Simulation summary

Task: estimate the PET-OMat-S (machine-learned potential) result for PbO (P63/mmc) (on the lattice of BaO).
Answer: lowest q = 0 optical phonon frequency ν_opt (minus sign if imaginary) -211.3 cm⁻¹

Q: What does rev-vdW-DF2 give for B6Ge (R-3m, no. 166)?
A: The lowest q = 0 optical phonon frequency ν_opt (minus sign if imaginary) is 144.3 cm⁻¹.

Task: estimate the MACE-MPA-0 (machine-learned potential) result for AgInSb (P4/nmm).
Answer: lowest q = 0 optical phonon frequency ν_opt (minus sign if imaginary) 22.90 cm⁻¹

Task: estimate the DFT-PBEsol result for Sc4S3O4 (Amm2, no. 38).
Answer: lowest q = 0 optical phonon frequency ν_opt (minus sign if imaginary) 89.53 cm⁻¹, average ε_∞ 8.216 and polarization-averaged long-wavelength refractive index 2.866

Task: estimate the DFT-r2SCAN result for V7Mo (I4/mmm, no. 139).
Answer: lowest q = 0 optical phonon frequency ν_opt (minus sign if imaginary) 146.8 cm⁻¹

Q: What does PET-OMat-S (machine-learned potential) give for Mo8FeW (P-1, no. 2) (remark: not the ground state)?
A: The lowest q = 0 optical phonon frequency ν_opt (minus sign if imaginary) is 131.4 cm⁻¹.

Task: estimate the DFT-r2SCAN result for HgCdSe2 (Pmc21, no. 26).
Answer: lowest q = 0 optical phonon frequency ν_opt (minus sign if imaginary) 19.15 cm⁻¹

Task: estimate the PET-MAD-S 1.6 (machine-learned potential) result for Sn3Se2Te (C2/c).
Answer: lowest q = 0 optical phonon frequency ν_opt (minus sign if imaginary) -52.32 cm⁻¹

Task: estimate the r2SCAN+D3(BJ) result for Ca2Al2Se5 (P-3m1, no. 164).
Answer: lowest q = 0 optical phonon frequency ν_opt (minus sign if imaginary) 38.43 cm⁻¹

Q: What does DFT-r2SCAN give for CsNaCaH4 (I4mm, no. 107) (remark: doubtful: it relaxed to a cell whose proportions differ from the given one's by over 8%)?
A: The lowest q = 0 optical phonon frequency ν_opt (minus sign if imaginary) is -162.1 cm⁻¹, the average ε_∞ is 2.836, the polarization-averaged long-wavelength refractive index is 1.684 and the birefringence (n_e − n_o) is -0.036.

Task: estimate the DFT-HSE06 result for Ni3SnN (Pm-3m, no. 221) (biaxially strained by +3% in the (111) plane, cell otherwise fixed).
Answer: lowest q = 0 optical phonon frequency ν_opt (minus sign if imaginary) 45.30 cm⁻¹

Task: estimate the DFT-r2SCAN result for SeO3 (Pnna, no. 52).
Answer: lowest q = 0 optical phonon frequency ν_opt (minus sign if imaginary) 88.83 cm⁻¹